Calculated properties

We ran r2SCAN meta-GGA on Zn replacing Hf near the interface of an amorphous HfO2 layer on amorphous InGa3Zn2O8 (distance to interface 2 = 5.6 Å, in a-HfO2, O coordination number 7) (remark: one site in one model; a metastable level in HSE06; the glass itself may hold the carrier; involves a charge at which the stack's own anions bond to each other; not converged with the cell's size; the same calculation in HSE06 missed its lab check) and found that its Et − Ev (+2/+1), a-InGa3Zn2O8 is 0.13 eV.
When interstitial O near the a-Al2O3/a-InGa3Zn2O8 interface (1.9 Å into the amorphous InGa3Zn2O8 from interface 1, bonded to 2 Ga + 1 Zn at charge +1, bonded to 1 Ga + 1 In + 1 Zn at charge -2) is calculated with r2SCAN meta-GGA (remark: one site in one model; the glass itself may hold the carrier; includes a wider rearrangement of the stack; the defect moves or rebonds away from this site; not converged with the cell's size; the same calculation in HSE06 missed its lab check), the Et − Ev (0/-2), a-InGa3Zn2O8 is 0.86 eV.